First-principles data

| Formula | Space group | Method | 400–700 nm absorption cross section per volume of a sphere in water in the small-particle limit [μm²/μm³] | 700–1350 nm absorption cross section per volume of a sphere in water in the small-particle limit [μm²/μm³] |
|---|---|---|---|---|
| La2Rh2Ag | P4/mbm | DFT-r2SCAN | 15 | 4.2 |
| LaAu2Al | R-3m | DFT-r2SCAN | 28 | 5.5 |
| Pt15CuZn4 | P4/mmm | DFT-r2SCAN | 15 | 3.2 |
| CaCuZn11 | C2/m | DFT-r2SCAN | 10 | 2.8 |
| BaTiSe2S | P4/mmm | r²SCAN+rVV10 | 29 | 3.4 |
| Hf2CuSi4 | Cmcm | DFT-r2SCAN | 11 | 4.2 |
| CaZnGa | Pnma | DFT-r2SCAN | 16 | 5.6 |
| MgAgAuGa | F-43m | DFT-r2SCAN | 10 | 5.6 |
| YVFe4 | F-43m | DFT-r2SCAN | 15 | 3.5 |
| Zr3Al5 | Cmcm | DFT-r2SCAN | 13 | 5.5 |
| Ca2ScPd3 | P4/mmm | DFT-r2SCAN | 38 | 4.3 |
| Fe5Co | Cmmm | DFT-r2SCAN | 14 | 6.0 |
| Pt7InB2 | C222 | DFT-r2SCAN | 15 | 4.6 |
| LaPd4CuGa2 | R-3m | DFT-r2SCAN | 24 | 3.8 |
| Y2InGa9 | P4/mmm | DFT-r2SCAN | 7.1 | 1.7 |
| Cu2Ag7 | I4/mmm | DFT-r2SCAN | 39 | 0.47 |
| Ru5PtGa6 | Immm | DFT-r2SCAN | 15 | 11 |
| Hf6CuZn5 | Immm | DFT-r2SCAN | 14 | 4.1 |
| Ca2MgPt4Ga3 | P-4m2 | DFT-r2SCAN | 26 | 4.5 |
| Y3PtAu2 | P4/mmm | DFT-r2SCAN | 31 | 6.0 |
| ScCoNiGa | F-43m | DFT-r2SCAN | 18 | 5.4 |
| PdPtZn | Cmmm | DFT-r2SCAN | 21 | 5.1 |
| Fe2CoGe | P4/mmm | DFT-r2SCAN | 20 | 5.0 |
| Zr2FeIn | P4/mmm | DFT-r2SCAN | 11 | 4.4 |